Calculated properties

DFT (r2SCAN) run on CaMg2Ni9 in R-3m, (02-21) surface (remark: on (02−21), C next to Ni, O to Ca, Mg and Ni) finished: barrier to splitting adsorbed CO2 in r2SCAN = 0.58 eV, transition-state energy for splitting CO2 in r2SCAN = -1.43 eV